Compound	Symmetry	Method	Magnetic moment [μB per atom]
ZrWFe4	#216	DFT-r2SCAN	1.54